Simulation summary

LAK on r²SCAN geometries predicts that an H atom (of a hydroxyl; nearest O at 0.990 and 1.76 Å; its O has In at 2.17 Å (which has 6 O), In at 2.18 Å (6 O), In at 2.37 Å (4 O)) at interstitial H (charge -1; as a hydroxyl; nearest metals Zn at 2.2 Å, In at 2.6 Å, Ga at 2.6 Å, In at 2.7 Å and In at 2.8 Å) in a-InGaZnO4 cooled at a rate of 3 × 10¹² K/s (remark: such values missed their lab check, which had only other elements; a learned potential made the glass; metals trap two of the electrons, and in HSE06 such forms are almost never as stable as charge +1; includes a lasting rearrangement of the glass) has a quadrupole coupling C_Q of ²H of 0.214 MHz and a field-gradient asymmetry η of 0.11.